First-principles data

According to RPBE//rev-vdW-DF2, the dissociation step *(CH3)2NNH2 → *N(CH3)2 + *NH2 on F/Mo(110) with 10.7 F atoms per nm² already on the surface (cell cross-section 1.12 nm^2) (remark: the layer has a lower arrangement that the search missed; the layer rearranges into a higher form than its reference, and a lower one may exist; any barrier to entering the layer is left out) has a transition-state level on the energy profile, with the gas-phase reactant as zero of -0.13 eV. According to r2SCAN, the V_Ti–N complex in TiRu in Pm-3m (N adjacent to 1 Ru and 4 Ti, one Ru_Ti antisite formed by Ru vacating its own site) has a d_min(N-Ru) of 2.01 Å, a d_min(N-Ti) of 2.02 Å and a d(N–V_Ru) with the vacancy at the nearest ideal Ru site of 1.32 Å. According to harmonic transition-state theory on rev-vdW-DF2, dissociation of adsorbed SiH2I2 into adsorbed SiH2I and adsorbed I on Ni-terminated δ-Ni2Si(100), axes ordered b < a < c, at a PF3 precoverage of 2.9 nm⁻² (cell cross-section 1.05 nm^2) (remark: this method missed its lab check on clean surfaces' barriers; the layer rearranges into a higher form than its reference, and a lower one may exist) has a log10(k_rev/s⁻¹) at 300 °C, per site at unit coverages of 2.6 and a log10 of the probability of reaction per impinging gas molecule at 300 °C, provided the layer does not block it of 0.0. At the rev-vdW-DF2 level, monolayer MgBr2 on monolayer ZrSe2 in antiparallel AbC AcB stacking (stacking listed bottom to top, anions in uppercase, layers strained to a common in-plane lattice constant) (remark: not checked against measurements) shows a VBM energy with the top-side vacuum level set to zero of -5.666 eV and a vacuum-aligned CBM (top-side vacuum reference) of -5.177 eV. At the r2SCAN level, zinc blende AlN with B on 4.17% of the cation sites and Lu on 4.17% of the cation sites (stress-free, one quasi-random Al44B2Lu2N48 cell) (remark: not checked against measurements) shows a lattice parameter a of 4.372 Å. At the r2SCAN level, V in Im-3m (in tension along [100], other stresses relaxed) shows a minimum acoustic wave modulus ρv_min² (5% strain in tension) of 3.7 GPa. According to DD-RSH-CAM, a Si substitutional on Sb (SiSb) in BiSbTe3 in P2/m (alloy with an ordered atomic arrangement) has a closest silicon–tellurium distance, charge state +1 of 2.55 Å, a silicon displacement from the lattice site in the +1 charge state of 0.79 Å, a closest silicon–tellurium distance, charge state -1 of 2.76 Å and a silicon displacement from the lattice site in the -1 charge state of 0.03 Å. According to rev-vdW-DF2, adsorbed HCOO on Ru(10-15) bearing 2.2 preadsorbed trimethylenemethane (tmm) units per nm² (1.35 nm² cell, tmm: trimethylenemethane) (remark: the layer has a lower arrangement that the search missed; the search may have missed a lower arrangement of the layer) has a q_Bader(ads) of -0.63 e and a top harmonic vibrational frequency of the adsorbed species of 2945 1/cm. According to LAK on r²SCAN geometries, a Ga atom (bonded to 5 O; 3.85 Å from the defect) at an O vacancy holding one H (charge -1; as H on metal; the missing O was bonded to 1 In, 1 Ga and 1 Zn; nearest metals In at 1.8 Å, Zn at 2.1 Å, Ga at 2.3 Å, In at 3.2 Å and In at 3.3 Å) in amorphous In-Ga-Zn oxide (In:Ga:Zn = 2:3:1) (remark: such values missed their lab check; a learned potential made the glass; it may ionize in a larger cell; metals trap two of the electrons, and in HSE06 such forms are almost never as stable as charge +1; includes a lasting rearrangement of the glass) has a ⁷¹Ga NMR quadrupolar coupling parameter C_Q of -12.4 MHz. According to r²SCAN+rVV10, the etch step (*Si)(*SiH)SiBr2 + Br2(g) → (*Si)SiBr3 + *SiHBr (Br2 breaking the Si-Si chain bond; once the site has reacted with 1 HBr) on H/Si(110) at a coverage of one H on every top-layer Si atom (supercell cross-section 1.25 nm²) (remark: a ligand bridges two atoms, which the equation doesn't show) has a change in perpendicular dipole moment per cell from the starting surface to the end of the step (positive towards the vacuum, any evolved gas removed) of -0.21 e Å. At the TASK level, a Ga vacancy near the interface of SiO2 on the polar faces of GaN (SiO2/GaN interface 1, gallium-polar (0001) orientation of the GaN, 3.3 Å into the GaN) (remark: one site in one model; the defect moves or rebonds away from this site; the same calculation in HSE06 missed its lab check) shows a +3/+2 trap level above the GaN valence band edge of 0.80 eV, a +3/0 trap level above the GaN valence band edge of 0.27 eV and a +2/0 trap level above the GaN valence band edge of 0.00 eV. At the binary-encounter-Bethe (BEB) theory on G0W0 levels//ωB97X-D3(BJ) level, gaseous AlCl(OEt) (name: chloro(ethoxo)aluminium) (remark: not checked against measurements) shows a total electron-impact ionization cross section Q_ion(10 eV) of 0.150 Å², a total electron-impact ionization cross section Q_ion(12 eV) of 0.555 Å², a total electron-impact ionization cross section Q_ion(15 eV) of 2.16 Å², a total electron-impact ionization cross section Q_ion(20 eV) of 5.42 Å², a total electron-impact ionization cross section Q_ion(30 eV) of 9.86 Å² and a total electron-impact ionization cross section Q_ion(50 eV) of 13.3 Å². According to HSE06 on r²SCAN geometries, Mn_Al substitutional defect at a 30° Shockley partial with Al core in AlAs in F-43m (Burgers vector 1/6⟨112⟩, line along ⟨110⟩, glide plane (111), core structure: glide set, with its core atoms paired along the line, one defect per 16.1 Å of line) (remark: the same calculation in r2SCAN missed its lab check in Si; includes the potential of a charged line, which depends on the cell) has a segregation energy to the dislocation with EF at VBM + 0.86 eV, sign chosen so that positive means attraction of 0.99 eV and a segregation energy to the dislocation with EF at VBM + 1.83 eV, sign chosen so that positive means attraction of 0.07 eV. At the PBEsol ΔSCF on r²SCAN+rVV10 geometries level, a Si atom (bonded to 3 O and C) of intact adsorbed (3-aminopropyl)triethoxysilane on bare Cu(111) surface (0.67 nm⁻² coverage) (remark: its lab check passed, but had no case like this; the hole is probably overscreened in this small cell) shows a binding energy of the Si 2p3/2 photoemission line (zero at the Fermi level, calibrated using one measured line) of 101.70 eV. At the binary-encounter-Bethe (BEB) theory on G0W0 levels//ωB97X-D3(BJ) level, gaseous RuMeF2 (name: difluoro(methyl)ruthenium) (remark: not checked against measurements) shows a maximum of the total ionization cross section σ_ion(E) for electron collisions of 11.1 Å² and an energy of the electron-impact ionisation cross-section maximum of 91 eV. At the r2SCAN level, C solute at the Σ9 (114)[1-10] STGB in fcc Ir (0.8 at/nm² of solute) (remark: this method missed its lab check; a lower structure may exist) shows a min. E_seg, E(most stable segregation site) − E(most stable site in bulk Ir) of -1.83 eV. At the r²SCAN-D4/SMD//B3LYP-D4 with no outer waters level, the aqueous conversion of [WO2(C4H3O5)(OH)]²⁻ (distorted octahedral, singlet, ligand bound by 1 alcohol O and 2 carboxyl O) to [WO2(C4H3O5)(OH)(H2O)]²⁻ (octahedral, singlet, ligand bound by 1 alcohol O and 1 carboxyl O) (balanced by liquid water; ligand, in any protonation state: L-malate) (remark: not checked against measurements) shows a standard free energy change ΔG° at 25 °C of 16.2 kJ/mol. At the BEEF-vdW on rev-vdW-DF2 geometries level, an ordered monolayer of the aminosilane C16H34F3NSi (O-H* + R-SiMe2(NMe2) → O-SiMe2R* + HNMe2, R = 12,12,12-trifluorododecyl) on OH-terminated α-Al2O3(0001) with a bridging OH density of 15.3 nm⁻² (2.04 molecules per square nanometre, with 2 in the computational cell) (remark: this kind of calculation missed its lab check; such changes were mostly too negative) shows a ΔWF upon coating (vacuum-level offset, band bending not included) of 0.69 eV. According to r²SCAN+rVV10, an N atom (bonded to 2 H and C, and to W of the surface) of intact adsorbed BuNH2 on bare W(110) surface (0.88 nm⁻² coverage) has a r(N-H) of 1.02 Å, a r(N-C) of 1.49 Å, a nitrogen–tungsten bond distance to the surface of 2.29 Å and a height above the topmost non-hydrogen atom of the adsorbate-free surface of 2.4 Å. According to optB86b-vdW on r²SCAN geometries, a Cd substitutional on Si (CdSi) in MoSi2 in I4/mmm (rich limits from the elemental reference phases or the onset of spontaneous vacancy formation, neglecting secondary compound phases) (remark: not checked against measurements; may not be converged with the cell's size) has a Cd impurity formation energy in the Mo-rich limit, referenced to bulk Cd of 1.82 eV and a Cd impurity formation energy in the Si-rich limit, referenced to bulk Cd of 2.51 eV. According to PBEsol, Si3N4 in P31c (α-Si3N4-type, uniaxial tension along [0001], other stresses relaxed) has a tensile Cauchy stress σ at a strain of 1% of 3.78 GPa, a tensile Cauchy stress σ at a strain of 2.5% of 9.25 GPa, a tensile Cauchy stress σ at a strain of 5% of 17.8 GPa, a tensile Cauchy stress σ at a strain of 7.5% of 25.6 GPa, a tensile Cauchy stress σ at a strain of 10% of 32.7 GPa and a tensile Cauchy stress σ at a strain of 12.5% of 39.0 GPa. At the r2SCAN level, an O atom (bonded to 2 In and 1 Ga; 3.92 Å from the defect) at an O vacancy (charge +2; the missing O was bonded to 2 In and 2 Ga; nearest metals Ga at 1.7 Å, Ga at 2.2 Å, In at 2.5 Å, In at 2.9 Å and Ga at 3.1 Å) in non-crystalline In-Ga oxide of metal composition In:Ga = 1:5 (remark: such values missed their lab check; a learned potential made the glass; includes a lasting rearrangement of the glass) shows a ¹⁷O quadrupolar coupling constant C_Q of 3.95 MHz and an electric field gradient asymmetry parameter of 0.40. According to HISS, an O dangling bond (backed by one Si) with Cl in place of the O near the interface of SiO2 on Si0.75Ge0.25(110) strained to Si (5.8 Å from interface 1 on the amorphous SiO2 side) (remark: one site in one model; not checked against measurements) has a passivation reaction energy (exothermic negative), exchanging atoms with Cl2 and O2 gas molecules, Fermi level at mid-gap of Si0.75Ge0.25 of -0.22 eV. According to PBEsol on r²SCAN geometries, an extra rhodium atom in H-free silicon oxycarbide glass containing 9% C (charge q = -1, EF − E_VBM = Eg/2, mean of the per-cell minimum-energy sites) (remark: not checked against measurements; the glass is a bond-switching model) has a solution energy with bulk rhodium as the reference state of 3.12 eV and an insertion energy relative to an isolated Rh atom of -3.56 eV.